Compound & Case & Method & Remark & Result \\
\hline
Nb-for-Ga substitution at the (21$\bar{3}$0) 180° domain wall of wurtzite-structure GaN & IDB* wall with one kink per 2.5 unit cells, moving by kink propagation, q = +2, wall area per defect 87 Å² & HSE06 on r2SCAN+rVV10 geometries & not checked against measurements & barrier for the same area of wall without the defect 1.137 eV \\
[MoO$_3$(C$_6$H$_4$O$_2$)]2- (solvent: water) & trigonal bipyramidal, singlet, ligand bound by 2 phenolic O; ligand, in any protonation state: catecholate & B3LYP-D4/C-PCM with 12 explicit outer waters & - & mean bond length from Mo to the ligand's phenolic O 2.115 Å; mean bond length from Mo to oxo 1.749 Å; number of hydrogen bonds donated to the outer waters 0.00; number of hydrogen bonds accepted from the outer waters 7 \\